AgMgGaSe3 (No. 8) was studied in DFT-HSE06, where its total magnetic moment per atom equals 0.00 μB per atom.